MgO [Fm-3m], Sn on Mg's site, charge +1, spin 1/2, about Oh symmetry, nucleus: Mg with 6 O at 2.06 to 2.11 Å, 4.25 Å from the atom with the most spin, mean of 6 alike
functional: HSE
remark: this charge is never the stable one
e²qQ/h for ²⁵Mg: -1.36 MHz
nuclear quadrupole coupling asymmetry η: 0.00
spin-up minus spin-down electron count in the atom's Voronoi cell: 0.009 electrons
local s-channel spin population (PAW-sphere projection): 0.002 electrons
Np↑ − Np↓ in the atom's PAW sphere: 0.002 electrons
Nd↑ − Nd↓ in the atom's PAW sphere: 0.001 electrons